The (110) surface of Ba2PdBi (Fm-3m) was studied in r2SCAN+rVV10, where its electron work function equals 2.5 eV.
a (10-12)-oriented hexagonal SiSrZn surface (P6₃/mmc) was studied in PET-MAD, on a structure that it relaxed and DFT didn't, where its N adsorption energy from a machine-learned potential (structure relaxed with the same potential) equals -0.90 eV.